Computed values

Task: estimate the RPBE//rev-vdW-DF2 result for OSiO adsorbed on Si-terminated t-MoSi2(112) (remark: the same calculation in rev-vdW-DF2 missed its lab check; the surface itself rearranges).
Answer: formation energy (against H2O(g), SiH4(g) and H2(g)) -1.88 eV

Q: What does rev-vdW-DF2 give for surface-bound SiFI on IrSi (011) in the b < a < c axis setting, Si-terminated (remark: this method missed its lab check)?
A: The formation energy (against HF(g), SiH4(g), HI(g) and H2(g)) is -3.70 eV.

Task: estimate the optB88-vdW//rev-vdW-DF2 result for Ru(0001) with adsorbed Ru(PF2)2(PF3) (remark: the same calculation in rev-vdW-DF2 missed its lab check; a ligand is bound by another atom than usual).
Answer: formation energy (against Ru(s), HF(g), PH3(g) and H2(g)) -7.98 eV

Q: What does r2SCAN+rVV10//rev-vdW-DF2 give for RhCp(CO) adsorbed on Si-terminated MnP-type RhSi(011) (axes b < a < c) (remark: the same calculation in rev-vdW-DF2 missed its lab check)?
A: The formation energy (against Rh(s), CH4(g), H2O(g) and H2(g)) is 6.79 eV.